Simulation summary

crystal	symmetry	functional	remark	result
MgPd2Si	Cmcm	r²SCAN	-	ω_p,mid/ω_p,max (principal values) 0.84; solar absorptance α_s (flat surface) 40 %; visible light transmittance of a film 10 nm thick 27 %; plasmonic quality factor −ε_1/ε_2 at 633 nm 0.28; power reflection coefficient at 633 nm 61 %; reflectance difference between polarizations at 633 nm 8 points
HfVSi	No. 129	r²SCAN	-	ω_p,mid/ω_p,max (principal values) 1; solar absorptance α_s (flat surface) 43 %; visible light transmittance of a film 10 nm thick 21 %; plasmonic quality factor −ε_1/ε_2 at 633 nm 0.00; power reflection coefficient at 633 nm 56 %; reflectance difference between polarizations at 633 nm 12 points
NbSe5	No. 12	r²SCAN	-	ω_p,mid/ω_p,max (principal values) 0.37; solar absorptance α_s (flat surface) 54 %; visible light transmittance of a film 10 nm thick 37 %; plasmonic quality factor −ε_1/ε_2 at 633 nm 0.00; power reflection coefficient at 633 nm 43 %; reflectance difference between polarizations at 633 nm 39 points
Nb4SiTe4	No. 55	r2SCAN+rVV10	only rough, in a semimetal	ω_p,mid/ω_p,max (principal values) 0.35
Ca4Cd3Pb	No. 139	r²SCAN	-	ω_p,mid/ω_p,max (principal values) 0.82; solar absorptance α_s (flat surface) 34 %; visible light transmittance of a film 10 nm thick 38 %; plasmonic quality factor −ε_1/ε_2 at 800 nm 0.93; power reflection coefficient at 800 nm 71 %; reflectance difference between polarizations at 800 nm 13 points
Ag2TeS2	No. 12	r2SCAN+rVV10	-	ω_p,mid/ω_p,max (principal values) 0.95; solar absorptance α_s (flat surface) 63 %; visible light transmittance of a film 200 nm thick 0.00 %; plasmonic quality factor −ε_1/ε_2 at 555 nm 0.00; power reflection coefficient at 555 nm 40 %; reflectance difference between polarizations at 555 nm 31 points
Sc4GeSe3	No. 139	r²SCAN	-	ω_p,mid/ω_p,max (principal values) 1; solar absorptance α_s (flat surface) 57 %; visible light transmittance of a film 10 nm thick 44 %; plasmonic quality factor −ε_1/ε_2 at 633 nm 0.00; power reflection coefficient at 633 nm 33 %; reflectance difference between polarizations at 633 nm 1 points
NiCuAl	No. 99	r²SCAN	-	ω_p,mid/ω_p,max (principal values) 1; solar absorptance α_s (flat surface) 33 %; visible light transmittance of a film 200 nm thick 0.00 %; plasmonic quality factor −ε_1/ε_2 at 555 nm 0.51; power reflection coefficient at 555 nm 55 %; reflectance difference between polarizations at 555 nm 2 points
Pd4Te	No. 43	r²SCAN	-	ω_p,mid/ω_p,max (principal values) 0.77; solar absorptance α_s (flat surface) 39 %; visible light transmittance of a film 10 nm thick 24 %; plasmonic quality factor −ε_1/ε_2 at 800 nm 0.202; power reflection coefficient at 800 nm 60 %; reflectance difference between polarizations at 800 nm 10 points
Hf2Si	I4/mcm	r²SCAN	-	ω_p,mid/ω_p,max (principal values) 0.58; solar absorptance α_s (flat surface) 47 %; visible light transmittance of a film 10 nm thick 26 %; plasmonic quality factor −ε_1/ε_2 at 633 nm 0.00; power reflection coefficient at 633 nm 49 %; reflectance difference between polarizations at 633 nm 3 points
MnCuAl2	No. 123	r²SCAN	-	ω_p,mid/ω_p,max (principal values) 1; solar absorptance α_s (flat surface) 38 %; visible light transmittance of a film 200 nm thick 0.00 %; plasmonic quality factor −ε_1/ε_2 at 555 nm 0.01; power reflection coefficient at 555 nm 57 %; reflectance difference between polarizations at 555 nm 2 points
La4ZnTe3	No. 166	r²SCAN	-	ω_p,mid/ω_p,max (principal values) 0.98; solar absorptance α_s (flat surface) 52 %; visible light transmittance of a film 10 nm thick 67 %; plasmonic quality factor −ε_1/ε_2 at 633 nm 0.19; power reflection coefficient at 633 nm 34 %; reflectance difference between polarizations at 633 nm 3 points
IrGa2	No. 70	r2SCAN+rVV10	-	ω_p,mid/ω_p,max (principal values) 0.88; solar absorptance α_s (flat surface) 38 %; visible light transmittance of a film 10 nm thick 43 %; plasmonic quality factor −ε_1/ε_2 at 633 nm 0.58; power reflection coefficient at 633 nm 56 %; reflectance difference between polarizations at 633 nm 23 points
ScTiNi2Sn2	No. 160	r2SCAN+rVV10	-	ω_p,mid/ω_p,max (principal values) 1; solar absorptance α_s (flat surface) 53 %; visible light transmittance of a film 10 nm thick 22 %; plasmonic quality factor −ε_1/ε_2 at 633 nm 0.00; power reflection coefficient at 633 nm 51 %; reflectance difference between polarizations at 633 nm 2 points
ThCu2Sn2	P4/nmm	r²SCAN	-	ω_p,mid/ω_p,max (principal values) 1; solar absorptance α_s (flat surface) 41 %; visible light transmittance of a film 10 nm thick 20 %; plasmonic quality factor −ε_1/ε_2 at 633 nm 0.00; power reflection coefficient at 633 nm 56 %; reflectance difference between polarizations at 633 nm 4 points
Ca4Ni3C5	No. 12	r²SCAN	-	ω_p,mid/ω_p,max (principal values) 0.74; solar absorptance α_s (flat surface) 62 %; visible light transmittance of a film 200 nm thick 0.00 %; plasmonic quality factor −ε_1/ε_2 at 555 nm 0.00; power reflection coefficient at 555 nm 35 %; reflectance difference between polarizations at 555 nm 20 points